Calculated properties

hydroxylated monoclinic HfO<sub>2</sub>(-111) surface (2.3 terminal OH/nm², 2.3 bridging OH/nm²), surface Hf atom (bonded to 6 O, and to F of the adsorbate; 1.9 Å below the adsorbate-free surface's top heavy atom) beside intact adsorbed hexafluoroacetylacetone (enol), areal coverage of 0.76 per square nanometer by r2SCAN ΔSCF on r2SCAN+rVV10 geometries (remark: its lab check passed, but had no case like this; at best metastable, as a reacted form is lower; a bond of the surface opens; less sure for a transition metal in a compound) => Hf 4f7/2 CLS relative to the substrate component 0.22 eV, Hf 4f7/2 initial-state shift vs. the substrate line 0.15 eV, final-state (screening) contribution to the Hf 4f7/2 binding energy shift from the substrate line 0.07 eV